First-principles data

When Bi2MnHfS6 (C2/m) is calculated with r2SCAN+rVV10, the largest atomic moment is 4.33 μB, the magnetisation is 0.00 T and the lead of parallel spins over the best other order is -14 meV per magnetic atom.